harmonic transition-state theory on optB88-vdW//rev-vdW-DF2 run on the reaction Ru(C2H5)F4* → RuF4* + C2H5* on Ru(0001) (remark: the same calculation in rev-vdW-DF2 missed its lab check on barriers; the saddle has no imaginary mode on a rigid slab; further bonds break past the saddle) finished: log10(k1/s⁻¹), forward step, T = 200 °C = 8.6, log10(k1/s⁻¹), forward step, T = 300 °C = 9.3, log10(k1/s⁻¹), forward step, T = 400 °C = 9.9, base-10 logarithm of the per-site reverse rate constant in s⁻¹ at 300 °C and unit coverages = 7.7